Relaxed structures from a DFT study of these cases:
- an N dangling bond (backed by two Ga and one Al) with Se in place of the N near the interface of Si3N4 on the polar faces of Al0.25Ga0.75N
- an N dangling bond (backed by two Ga and one Al) near the interface of Si3N4 on the polar faces of Al0.25Ga0.75N

They can include metastable forms and reference structures, such as a clean host or a free molecule. Learned potentials proposed many of the starting structures, and made any amorphous part.

A periodic cell (Al20Ga55H20N145SeSi50), relaxed in r2SCAN:
291
Lattice="11.4786 0 0 -0.4415 11.4701 0 -0.3003 -0.2072 23.7841" pbc="T T T"
H 7.155 10.275 0.015
Se 2.083 8.823 0.199
N 10.124 1.161 0.499
N 9.092 4.327 0.702
N 4.295 11.061 0.75
N 6.926 1.945 0.791
N 3.766 2.645 0.823
N 0.675 3.444 0.845
N 6.017 4.976 0.82
N -0.155 6.529 0.806
N 5.228 7.971 0.945
N 10.425 9.641 0.875
N 1.557 0.43 0.967
N 3.049 5.694 1.03
N 8.244 7.314 0.951
N 7.387 10.375 0.996
Ga 8.671 2.443 1.251
Al 9.145 10.947 1.327
Ga 6.483 0.25 1.428
Ga 3.307 0.835 1.422
Al 0.314 1.658 1.385
Ga 5.612 3.134 1.411
Ga 1.689 6.869 1.449
Al 0.662 10.241 1.44
Ga 2.503 3.985 1.481
Ga 10.846 4.734 1.481
Ga 7.773 5.512 1.471
Al 4.701 6.213 1.497
Ga 10.03 7.837 1.469
Ga 3.953 9.321 1.509
Ga 6.949 8.584 1.558
N 9.155 10.906 3.248
N 0.288 1.714 3.302
N 8.725 2.474 3.269
N 0.786 10.044 3.328
N 6.471 0.168 3.378
N 3.437 0.906 3.378
N 5.599 3.277 3.37
N 2.51 3.993 3.432
N 10.898 4.778 3.379
N 7.769 5.505 3.395
N 4.771 6.288 3.408
N 1.673 7.061 3.409
N 10.025 7.815 3.389
N 3.85 9.285 3.424
N 6.893 8.576 3.467
Ga 1.63 0.416 3.924
Ga 6.938 1.973 3.942
Al 2.991 5.771 3.937
Ga 10.029 1.206 3.961
Ga 3.847 2.702 4
Ga 0.747 3.464 4.009
Ga 9.132 4.236 3.991
Al 6.032 5.01 3.991
Ga -0.103 6.557 4.023
Ga 8.255 7.299 4.021
Al 5.165 8.037 4.029
Al 2.079 8.822 3.979
Ga 10.475 9.628 3.967
Ga 7.392 10.398 3.984
Ga 4.291 11.111 4.042
N 1.651 0.431 5.894
N 10.049 1.198 5.909
N 6.943 1.925 5.912
N 3.854 2.714 5.94
N 9.201 4.268 5.932
N 6.062 5.007 5.872
N 2.955 5.805 5.86
N 8.28 7.326 5.946
N 5.146 8.098 5.904
N 2.121 8.823 5.886
N 10.489 9.628 5.906
N 7.375 10.425 5.933
N 0.731 3.509 5.953
N -0.078 6.525 5.966
N 4.327 11.098 5.989
Al 6.504 0.184 6.54
Ga 8.714 2.467 6.528
Ga 5.627 3.226 6.543
Ga 2.529 4.016 6.534
Al 10.937 4.768 6.54
Ga 7.823 5.523 6.52
Ga 4.731 6.286 6.522
Al 1.681 7.065 6.486
Ga 10.065 7.845 6.541
Ga 6.928 8.617 6.52
Al 3.85 9.336 6.522
Ga 0.792 10.116 6.547
Ga 3.411 0.931 6.566
Ga 0.34 1.703 6.567
Ga 9.162 10.892 6.555
N 6.508 0.197 8.441
N 10.961 4.767 8.43
N 7.792 5.53 8.449
N 1.699 7.074 8.373
N 3.896 9.308 8.409
N 3.394 0.978 8.521
N 0.386 1.678 8.53
N 8.727 2.482 8.463
N 5.605 3.264 8.498
N 2.586 3.983 8.491
N 4.801 6.293 8.479
N 10.071 7.89 8.478
N 6.915 8.607 8.458
N 0.818 10.17 8.513
N 9.178 10.899 8.499
Ga 9.168 4.291 9.035
Ga -0.067 6.584 9.015
Ga 8.281 7.337 9.019
Al 5.195 8.068 9.028
Ga 10.058 1.219 9.113
Ga 6.955 1.981 9.098
Al 3.876 2.731 9.099
Ga 0.816 3.494 9.131
Al 6.077 5.012 9.063
Ga 2.997 5.795 9.082
Ga 2.127 8.837 9.093
Ga 7.399 10.389 9.089
Ga 4.282 11.114 9.062
Al 1.69 0.435 9.156
Ga 10.529 9.677 9.176
N -0.034 6.636 10.932
N 8.317 7.362 10.926
N 5.198 8.071 10.912
N 10.052 1.293 11.05
N 3.897 2.741 10.991
N 9.176 4.304 10.952
N 6.109 4.991 10.958
N 2.954 5.834 11.025
N 2.17 8.797 11.049
N 7.42 10.399 11.046
N 4.253 11.04 11
N 1.668 0.447 11.066
N 7.031 1.978 11.065
N 0.81 3.483 11.13
N 10.539 9.748 11.182
Ga 10.954 4.856 11.506
Ga 6.456 0.163 11.572
Al 0.339 1.694 11.639
Al 8.778 2.577 11.589
Ga 5.655 3.217 11.626
Ga 7.847 5.602 11.598
Ga 4.766 6.265 11.564
Al 1.657 7.067 11.639
Ga 10.075 7.897 11.57
Ga 6.968 8.587 11.561
Al 3.917 9.261 11.576
Ga 3.453 0.951 11.707
Ga 2.61 4.043 11.749
Ga 9.124 11.022 11.75
Ga 0.924 10.113 11.811
H 0.21 1.475 13.212
H 3.65 1.098 13.271
N 6.137 0.052 13.406
N 8.959 2.966 13.395
N 10.794 5.218 13.415
N 8.071 5.757 13.518
N 5.009 6.124 13.469
N 1.388 7.184 13.503
N 9.971 7.835 13.46
N 6.975 8.283 13.455
N 4.061 8.719 13.522
N 3.022 4.254 13.6
N 5.622 3.158 13.739
N 1.558 9.876 13.724
N 9.062 0.019 13.772
H -0.006 4.561 13.844
H 6.603 3.417 13.911
H 4.267 9.656 13.909
Si 9.176 4.579 13.961
Si -0.225 6.86 14.047
Si 8.391 7.407 13.998
Si 5.484 7.635 14.041
H 0.455 2.672 14.212
Si 4.595 4.66 14.223
Si 2.365 8.399 14.239
H 9.365 10.995 14.334
Si 5.694 1.383 14.447
Si 7.01 11.2 14.448
Si 8.893 1.739 14.567
N 0.579 3.418 14.909
Si 2.206 3.894 15.029
Si 0.861 10.67 14.994
N 7.321 1.391 15.153
N 1.541 0.858 15.311
N 10.648 10.689 15.456
N 9.302 4.345 15.631
N 4.729 0.519 15.72
N 3.395 2.765 15.681
N 8.468 7.82 15.707
N 10.149 1.863 15.76
N -0.388 6.775 15.778
N 5.681 7.664 15.772
N 6.656 10.191 15.752
N 2.803 8.182 15.929
Si 10.701 3.466 16.031
N 4.749 4.858 15.989
N 2.043 5.332 16.049
Si -0.071 0.822 16.12
Si 3.068 1.186 16.066
H 9.091 5.081 16.293
Si 7.063 8.596 16.282
N 1.252 10.093 16.601
Si 9.814 7.516 16.729
Si 4.332 8.019 16.677
Si 5.372 10.945 16.727
Si 0.588 5.76 16.814
Si 4.527 3.35 16.858
H 6.468 2.174 16.963
Si 3.423 5.372 17.012
Si -0.39 10.185 17.067
Si 2.574 9.42 17.265
N 4.306 9.676 17.274
N -0.088 4.202 17.394
N 5.693 2.393 17.596
N 2.719 1.267 17.734
H 6.907 6.106 17.712
N 10.341 8.871 17.738
N -0.128 0.283 17.819
N 9.483 6.33 17.918
N 6.918 0.168 18.014
N 3.399 3.999 18.035
N 3.747 6.8 17.977
N 7.136 8.814 17.977
H 2.072 0.574 18.092
N 0.744 6.757 18.207
Si 2.591 2.663 18.736
Si 8.003 5.871 18.693
Si 7.441 10.397 18.707
H 9.022 2.758 18.926
Si 2.197 7.275 18.883
N 2.224 8.987 18.932
Si 5.958 1.302 19
N 9.962 2.353 18.976
Si -0.285 3.596 19.022
Si 10.713 6.458 19.127
Si 10.401 0.708 19.253
N 8.209 4.357 19.301
N 9.05 10.653 19.32
N 1.062 2.659 19.519
Si 6.609 8.153 19.524
Si 10.185 9.232 19.462
N 5.006 0.003 19.773
Si 4.35 6.363 19.881
N -0.179 5.079 19.953
N 3.6 2.359 20.063
N 5.303 4.947 20.096
N 7.566 6.891 20.078
N 10.014 7.677 20.125
N 4.991 7.971 20.051
N 6.689 9.796 20.14
N 2.62 6.253 20.239
N 2.15 0.24 20.342
N 6.242 2.502 20.256
Si 7.009 4.052 20.349
Si 1.791 10.001 20.334
N 0.07 9.75 20.419
Si 3.751 0.745 20.621
Si 4.756 3.39 20.629
Si 4.854 9.795 20.604
Si 1.091 1.498 20.853
N 10.979 0.818 21.04
Si 1.109 5.725 21.028
H -0.289 10.525 20.994
Si 8.756 7.351 21.283
H 0.278 8.057 21.425
N 3.22 9.845 21.405
N 0.521 7.156 21.815
Si 7.312 10.09 21.751
N 8.355 0.285 21.991
N 7.228 4.264 22.102
N 8.299 8.76 22.116
N 5.567 10.15 22.233
H 7.545 0.81 22.336
N 4.028 0.905 22.313
N 1.621 2.312 22.303
N 4.413 3.645 22.3
N 9.411 5.968 22.302
Si 9.801 1.213 22.366
N 10.059 2.998 22.369
N 0.698 4.895 22.479
H 5.388 6.107 22.472
Si 8.852 4.328 22.704
Si -0.421 6.192 22.849
Si 4.055 10.793 22.768
Si 3.351 2.373 22.876
Si 0.32 3.316 22.879
Si 5.682 4.705 22.859
H 10.066 9.366 23.635
H 7.94 7.229 23.719
H 4.933 7.812 23.708

A periodic cell (Al20Ga55H20N145SeSi50, charge -2), relaxed in r2SCAN:
291
Lattice="11.4786 0 0 -0.4415 11.4701 0 -0.3003 -0.2072 23.7841" pbc="T T T"
H 7.145 10.271 0.016
Se 1.987 8.754 0.135
N 10.102 1.188 0.497
N 9.052 4.315 0.718
N 4.257 11.062 0.746
N 6.889 1.944 0.819
N 3.737 2.67 0.818
N 0.659 3.483 0.832
N 5.991 4.989 0.817
N 5.197 7.979 0.943
N 10.394 9.65 0.905
N 1.537 0.43 0.959
N -0.239 6.458 0.977
N 8.216 7.323 0.985
N 7.362 10.386 1.001
N 3.016 5.708 1.115
Ga 8.64 2.448 1.241
Al 0.301 1.681 1.344
Al 9.126 10.961 1.31
Ga 6.445 0.242 1.422
Ga 3.289 0.849 1.397
Ga 5.584 3.151 1.401
Al 0.641 10.231 1.416
Ga 2.47 3.989 1.494
Ga 10.796 4.706 1.526
Ga 7.751 5.515 1.475
Al 4.683 6.222 1.499
Ga 1.604 6.846 1.469
Ga 10.01 7.841 1.508
Ga 3.87 9.303 1.463
Ga 6.918 8.593 1.554
N 9.136 10.912 3.249
N 0.274 1.716 3.284
N 8.7 2.47 3.278
N 0.773 10.044 3.319
N 6.448 0.163 3.381
N 3.421 0.909 3.368
N 5.579 3.281 3.374
N 10.87 4.745 3.44
N 7.751 5.503 3.41
N 4.763 6.293 3.418
N 1.646 7.061 3.442
N 9.996 7.824 3.438
N 3.824 9.281 3.408
N 2.489 3.983 3.452
N 6.871 8.581 3.472
Ga 1.614 0.416 3.9
Ga 10.016 1.21 3.95
Ga 6.917 1.97 3.929
Al 2.974 5.771 3.915
Ga 3.831 2.699 3.998
Ga 0.728 3.452 4.024
Ga 9.103 4.226 4.009
Al 6.016 5.012 3.993
Ga -0.132 6.545 4.026
Ga 8.229 7.301 4.028
Al 5.143 8.045 4.021
Al 2.061 8.82 3.976
Ga 10.46 9.635 3.964
Ga 7.377 10.401 3.977
Ga 4.267 11.102 4.025
N 1.642 0.428 5.886
N 10.043 1.197 5.909
N 6.932 1.921 5.911
N 3.846 2.708 5.944
N 6.051 5.003 5.879
N 2.947 5.8 5.857
N 5.134 8.099 5.902
N 2.111 8.824 5.89
N 10.482 9.631 5.91
N 7.367 10.424 5.934
N 0.725 3.499 5.972
N 9.184 4.261 5.954
N -0.091 6.519 5.979
N 8.265 7.324 5.958
N 4.315 11.094 5.983
Al 6.493 0.18 6.532
Ga 8.704 2.459 6.529
Ga 5.619 3.22 6.54
Ga 2.524 4.013 6.532
Al 10.927 4.762 6.542
Ga 7.811 5.52 6.525
Ga 4.719 6.285 6.516
Al 1.671 7.06 6.478
Ga 10.057 7.844 6.536
Ga 6.917 8.617 6.518
Al 3.839 9.335 6.519
Ga 0.785 10.115 6.545
Ga 3.402 0.925 6.56
Ga 0.334 1.694 6.571
Ga 9.155 10.891 6.553
N 6.506 0.191 8.437
N 10.961 4.76 8.434
N 1.701 7.069 8.369
N 3.895 9.304 8.408
N 3.393 0.97 8.521
N 0.388 1.669 8.537
N 8.728 2.473 8.466
N 5.605 3.258 8.498
N 2.588 3.978 8.492
N 7.792 5.525 8.454
N 4.802 6.29 8.476
N 10.074 7.887 8.477
N 6.915 8.604 8.458
N 0.819 10.165 8.515
N 9.18 10.894 8.499
Ga 9.168 4.285 9.037
Ga -0.064 6.579 9.013
Ga 8.284 7.332 9.017
Al 5.196 8.065 9.026
Ga 10.059 1.212 9.119
Ga 6.956 1.974 9.097
Al 3.876 2.724 9.099
Ga 0.819 3.488 9.134
Al 6.078 5.007 9.063
Ga 2.998 5.791 9.081
Ga 2.129 8.83 9.097
Ga 7.401 10.386 9.087
Ga 4.283 11.108 9.064
Al 1.692 0.425 9.163
Ga 10.531 9.671 9.182
N -0.02 6.628 10.931
N 8.333 7.352 10.92
N 5.21 8.068 10.907
N 3.905 2.731 10.987
N 9.187 4.298 10.952
N 6.12 4.981 10.954
N 2.964 5.827 11.022
N 7.433 10.395 11.042
N 4.265 11.032 11.002
N 1.676 0.433 11.071
N 10.061 1.286 11.054
N 7.043 1.969 11.059
N 0.821 3.475 11.131
N 2.182 8.789 11.051
N 10.551 9.741 11.188
Ga 10.965 4.85 11.515
Ga 6.469 0.155 11.579
Al 0.35 1.686 11.645
Al 8.788 2.572 11.593
Ga 5.664 3.205 11.626
Ga 7.857 5.597 11.607
Ga 4.778 6.261 11.561
Al 1.67 7.059 11.649
Ga 10.09 7.885 11.577
Ga 6.986 8.58 11.556
Al 3.929 9.253 11.588
Ga 3.461 0.942 11.711
Ga 2.622 4.037 11.76
Ga 0.941 10.098 11.84
Ga 9.135 11.015 11.764
H 0.23 1.466 13.215
H 3.647 1.077 13.269
N 6.165 0.046 13.41
N 8.977 2.963 13.392
N 10.816 5.209 13.42
N 7.013 8.281 13.436
N 8.097 5.754 13.52
N 5.043 6.124 13.45
N 1.413 7.164 13.508
N 10 7.823 13.461
N 4.087 8.709 13.517
N 3.049 4.262 13.597
N 5.648 3.14 13.709
N 1.586 9.843 13.743
N 9.091 0.009 13.776
H 0.018 4.55 13.85
H 6.628 3.395 13.885
H 4.283 9.64 13.922
Si 9.199 4.575 13.971
Si 8.419 7.407 14.009
Si 5.521 7.635 14.034
Si -0.199 6.852 14.068
H 0.513 2.666 14.224
Si 4.631 4.655 14.205
Si 2.405 8.363 14.271
H 9.393 10.985 14.343
Si 5.716 1.372 14.458
Si 7.036 11.197 14.46
Si 8.924 1.739 14.572
N 0.625 3.424 14.907
Si 2.25 3.911 15.048
Si 0.891 10.623 15.027
N 7.351 1.392 15.147
N 1.567 0.816 15.322
N 10.674 10.663 15.469
N 3.419 2.732 15.648
N 9.334 4.336 15.635
N 4.748 0.494 15.713
N 10.198 1.864 15.738
N 5.734 7.676 15.735
N 8.503 7.819 15.711
N -0.356 6.777 15.791
N 6.686 10.191 15.759
N 4.798 4.812 15.937
N 2.862 8.122 15.941
Si 10.749 3.472 16.032
Si -0.047 0.799 16.122
Si 3.09 1.164 16.07
N 2.102 5.339 16.077
H 9.122 5.063 16.31
Si 7.096 8.593 16.291
N 1.275 10.021 16.623
Si 4.409 7.959 16.714
Si 5.37 10.91 16.738
Si 4.56 3.325 16.818
Si 9.839 7.505 16.758
Si 0.653 5.8 16.855
H 6.505 2.144 16.963
Si 3.515 5.389 17.023
Si -0.366 10.166 17.094
Si 2.591 9.313 17.304
N 4.323 9.638 17.278
N -0.048 4.224 17.382
N 5.72 2.38 17.573
N 2.747 1.263 17.736
H 6.931 6.089 17.714
N -0.109 0.28 17.815
N 10.313 8.882 17.754
N 9.488 6.328 17.944
N 4.067 6.733 17.916
N 6.9 0.159 18.011
N 3.455 3.969 17.987
N 7.135 8.813 17.985
H 2.127 0.558 18.115
N 0.716 6.798 18.229
Si 2.612 2.678 18.716
Si 8.007 5.878 18.719
Si 7.424 10.399 18.711
N 9.962 2.359 18.911
H 9.027 2.785 18.942
Si 5.946 1.3 18.998
Si -0.287 3.606 18.996
N 2.232 9.015 18.981
Si 10.398 0.722 19.233
Si 10.717 6.457 19.172
N 8.233 4.364 19.333
N 9.028 10.683 19.312
Si 1.846 7.387 19.38
N 1.069 2.674 19.475
Si 6.582 8.161 19.545
Si 10.146 9.245 19.481
Si 4.358 6.341 19.687
N 4.976 0.016 19.773
N -0.2 5.039 19.969
N 3.588 2.385 20.069
N 5.362 4.941 20.067
N 2.721 5.964 20.059
N 7.55 6.905 20.089
N 4.965 7.985 20.063
N 6.665 9.816 20.14
N 6.234 2.495 20.249
N 9.981 7.694 20.159
Si 6.994 4.062 20.34
N 2.127 0.287 20.392
N 0.012 9.863 20.367
Si 1.747 10.04 20.367
Si 3.737 0.773 20.633
Si 4.755 3.422 20.609
Si 4.821 9.788 20.605
Si 1.081 1.578 20.85
N 1.054 7.382 20.892
H -0.348 10.661 20.904
N 10.963 0.896 21.029
Si 1.173 5.664 20.978
H 0.256 7.907 21.207
Si 8.728 7.371 21.329
N 3.195 9.894 21.433
Si 7.284 10.13 21.746
N 8.346 0.337 21.976
N 7.204 4.225 22.112
N 8.234 8.793 22.134
N 5.545 10.198 22.233
H 7.526 0.874 22.274
N 3.997 0.952 22.33
Si 9.795 1.278 22.347
N 1.595 2.47 22.275
N 4.398 3.684 22.287
N 9.313 5.982 22.339
N 10.062 3.07 22.374
N 0.64 5.151 22.52
H 5.413 6.133 22.466
Si 8.825 4.359 22.706
Si 5.679 4.726 22.839
Si 4.031 10.831 22.759
Si 3.327 2.436 22.861
Si 0.299 3.509 22.865
Si 10.919 6.545 22.965
H 4.915 7.802 23.704
H 10.085 9.287 23.669
H 7.94 7.218 23.751

A periodic cell (Al20Ga55H20N145SeSi50, charge -1, net moment 1 μB), relaxed in r2SCAN:
291
Lattice="11.4786 0 0 -0.4415 11.4701 0 -0.3003 -0.2072 23.7841" pbc="T T T"
H 7.129 10.285 0.014
Se 2 8.775 0.134
N 10.104 1.189 0.496
N 9.059 4.327 0.712
N 4.254 11.062 0.746
N 6.893 1.946 0.805
N 3.741 2.67 0.816
N 0.661 3.487 0.835
N 5.993 4.99 0.811
N 1.534 0.437 0.947
N -0.224 6.494 0.922
N 5.195 7.978 0.932
N 10.389 9.647 0.882
N 8.212 7.326 0.967
N 7.36 10.388 0.997
N 3.017 5.709 1.065
Ga 8.64 2.448 1.247
Al 9.121 10.965 1.317
Ga 6.446 0.249 1.426
Ga 3.285 0.852 1.4
Al 0.3 1.682 1.356
Ga 5.588 3.151 1.401
Al 0.634 10.242 1.412
Ga 2.483 3.995 1.494
Ga 10.799 4.711 1.522
Ga 7.745 5.519 1.472
Al 4.68 6.22 1.492
Ga 1.639 6.864 1.475
Ga 9.99 7.852 1.509
Ga 3.895 9.31 1.463
Ga 6.914 8.597 1.553
N 9.136 10.914 3.245
N 0.274 1.723 3.285
N 8.703 2.477 3.272
N 0.769 10.047 3.31
N 6.447 0.168 3.379
N 3.418 0.912 3.364
N 5.581 3.283 3.369
N 2.492 3.994 3.444
N 10.873 4.764 3.418
N 7.75 5.509 3.401
N 4.755 6.293 3.408
N 1.647 7.063 3.43
N 9.998 7.825 3.423
N 3.818 9.282 3.394
N 6.868 8.583 3.466
Ga 1.613 0.42 3.909
Ga 6.917 1.975 3.936
Al 2.975 5.774 3.935
Ga 10.015 1.213 3.954
Ga 3.833 2.703 3.999
Ga 0.732 3.461 4.022
Ga 9.104 4.233 4.006
Al 6.014 5.014 3.992
Ga -0.129 6.555 4.035
Ga 8.226 7.304 4.03
Al 5.14 8.045 4.019
Al 2.057 8.826 3.977
Ga 10.459 9.64 3.969
Ga 7.375 10.403 3.98
Ga 4.266 11.108 4.026
N 1.641 0.43 5.886
N 10.042 1.199 5.906
N 6.932 1.924 5.909
N 3.845 2.712 5.94
N 9.187 4.266 5.945
N 6.05 5.007 5.874
N 2.946 5.804 5.861
N 5.132 8.102 5.897
N 2.109 8.826 5.885
N 10.481 9.632 5.908
N 7.367 10.426 5.931
N 0.723 3.505 5.964
N -0.091 6.523 5.977
N 8.265 7.327 5.954
N 4.314 11.095 5.979
Al 6.492 0.183 6.535
Ga 8.704 2.463 6.531
Ga 5.618 3.224 6.544
Ga 2.523 4.015 6.538
Al 10.927 4.765 6.547
Ga 7.811 5.523 6.527
Ga 4.721 6.288 6.523
Al 1.671 7.065 6.488
Ga 10.055 7.847 6.544
Ga 6.915 8.619 6.521
Al 3.838 9.337 6.523
Ga 3.401 0.928 6.564
Ga 0.333 1.699 6.573
Ga 0.784 10.118 6.551
Ga 9.154 10.894 6.557
N 6.505 0.193 8.436
N 10.961 4.762 8.435
N 1.7 7.072 8.373
N 3.894 9.305 8.408
N 3.392 0.972 8.521
N 0.387 1.671 8.535
N 8.727 2.476 8.465
N 5.604 3.26 8.497
N 2.586 3.979 8.492
N 7.792 5.526 8.453
N 4.802 6.291 8.477
N 10.072 7.888 8.48
N 6.914 8.605 8.458
N 0.818 10.166 8.516
N 9.179 10.895 8.499
Ga 9.168 4.286 9.041
Ga -0.065 6.58 9.021
Ga 8.283 7.333 9.022
Al 5.195 8.066 9.031
Ga 10.058 1.214 9.121
Ga 6.955 1.975 9.099
Al 3.875 2.725 9.102
Ga 0.817 3.489 9.139
Al 6.077 5.008 9.066
Ga 2.997 5.792 9.086
Ga 2.128 8.832 9.103
Ga 7.4 10.387 9.09
Ga 4.282 11.109 9.068
Al 1.691 0.427 9.166
Ga 10.53 9.673 9.187
N -0.021 6.628 10.935
N 8.332 7.352 10.924
N 5.209 8.069 10.91
N 3.904 2.732 10.989
N 9.186 4.298 10.955
N 6.119 4.981 10.955
N 2.964 5.827 11.025
N 7.431 10.395 11.043
N 4.263 11.033 11.003
N 1.674 0.433 11.073
N 10.061 1.286 11.056
N 7.042 1.969 11.06
N 0.819 3.475 11.134
N 2.18 8.789 11.056
N 10.549 9.74 11.191
Ga 10.964 4.85 11.518
Ga 6.468 0.155 11.58
Al 0.348 1.685 11.649
Al 8.787 2.571 11.595
Ga 5.663 3.204 11.628
Ga 7.856 5.596 11.609
Ga 4.777 6.26 11.564
Ga 10.089 7.885 11.581
Ga 6.985 8.581 11.559
Al 3.929 9.253 11.592
Ga 3.46 0.942 11.713
Al 1.67 7.058 11.653
Ga 2.621 4.036 11.763
Ga 0.939 10.098 11.843
Ga 9.134 11.015 11.765
H 0.229 1.467 13.22
H 3.644 1.078 13.271
N 6.162 0.042 13.412
N 8.975 2.96 13.396
N 10.815 5.207 13.425
N 7.012 8.28 13.441
N 8.095 5.752 13.523
N 5.042 6.121 13.454
N 1.415 7.159 13.514
N 10 7.82 13.466
N 4.087 8.706 13.523
N 3.049 4.257 13.602
N 5.646 3.136 13.713
N 1.585 9.838 13.749
N 9.088 0.006 13.779
H 6.628 3.39 13.889
H 0.017 4.548 13.851
H 4.284 9.638 13.926
Si 9.196 4.572 13.971
Si 8.419 7.404 14.009
Si 5.52 7.631 14.036
Si -0.198 6.849 14.07
H 0.513 2.663 14.228
Si 4.631 4.651 14.207
Si 2.405 8.359 14.274
H 9.389 10.98 14.342
Si 5.715 1.369 14.459
Si 7.033 11.192 14.461
Si 8.921 1.735 14.574
N 0.624 3.419 14.914
Si 0.892 10.618 15.033
Si 2.25 3.906 15.052
N 7.348 1.387 15.152
N 1.565 0.811 15.329
N 10.673 10.657 15.475
N 9.332 4.334 15.637
N 4.746 0.489 15.718
N 10.194 1.86 15.745
N 3.417 2.729 15.657
N 5.732 7.67 15.74
N 8.503 7.817 15.714
N -0.352 6.776 15.799
N 6.681 10.187 15.763
N 4.799 4.808 15.942
N 2.86 8.116 15.949
Si 10.746 3.469 16.031
Si -0.049 0.795 16.122
Si 3.09 1.159 16.073
N 2.1 5.334 16.086
H 9.118 5.063 16.307
Si 7.093 8.59 16.287
N 1.276 10.018 16.634
Si 4.408 7.955 16.717
Si 5.366 10.904 16.739
Si 4.562 3.321 16.822
Si 9.838 7.506 16.755
Si 0.654 5.797 16.86
H 6.503 2.134 16.962
Si 3.516 5.383 17.024
Si -0.366 10.162 17.096
Si 2.589 9.303 17.311
N 4.321 9.631 17.291
N -0.055 4.222 17.387
N 5.723 2.375 17.579
N 2.748 1.255 17.741
H 6.92 6.079 17.71
N -0.112 0.274 17.821
N 10.315 8.877 17.762
N 9.48 6.33 17.945
N 4.064 6.726 17.923
N 6.903 0.152 18.016
N 3.459 3.967 17.997
N 7.136 8.806 17.985
H 2.129 0.548 18.116
N 0.712 6.788 18.249
Si 2.614 2.672 18.715
Si 8.001 5.87 18.707
Si 7.426 10.392 18.712
N 9.958 2.348 18.922
H 9.023 2.772 18.934
Si 5.952 1.295 18.999
Si -0.291 3.59 18.991
N 2.225 9.003 18.997
Si 10.396 0.713 19.232
Si 10.706 6.44 19.165
N 8.241 4.366 19.337
N 9.028 10.673 19.323
Si 1.835 7.385 19.402
N 1.071 2.671 19.48
Si 6.573 8.158 19.535
Si 10.152 9.244 19.481
Si 4.36 6.337 19.681
N 4.983 0.01 19.78
N -0.209 5.023 19.974
N 3.586 2.383 20.074
N 5.365 4.939 20.068
N 2.721 5.965 20.077
N 7.544 6.901 20.082
N 4.962 7.978 20.066
N 6.67 9.804 20.145
N 9.993 7.686 20.172
N 6.239 2.494 20.252
Si 6.995 4.061 20.332
N 2.132 0.28 20.393
N 0.015 9.848 20.387
Si 1.751 10.038 20.376
Si 3.742 0.771 20.632
Si 4.758 3.417 20.605
Si 4.822 9.782 20.607
Si 1.084 1.566 20.846
Si 1.179 5.632 20.943
N 1.034 7.356 20.936
H -0.346 10.65 20.919
N 10.966 0.886 21.035
H 0.203 7.889 21.128
Si 8.711 7.377 21.298
N 3.198 9.885 21.441
Si 7.286 10.121 21.748
N 8.348 0.322 21.985
N 7.217 4.248 22.105
N 8.257 8.785 22.137
N 5.551 10.186 22.238
N 4.006 0.947 22.329
H 7.531 0.857 22.297
N 1.602 2.453 22.275
N 4.406 3.681 22.285
N 9.352 5.991 22.324
Si 9.798 1.259 22.351
N 10.066 3.061 22.374
N 0.661 5.104 22.503
H 5.414 6.139 22.461
Si 8.827 4.342 22.705
Si 5.679 4.731 22.835
Si 4.036 10.827 22.759
Si 3.34 2.43 22.861
Si 0.304 3.455 22.871
Si -0.531 6.33 22.954
H 10.028 9.338 23.643
H 7.925 7.242 23.735
H 4.916 7.803 23.694
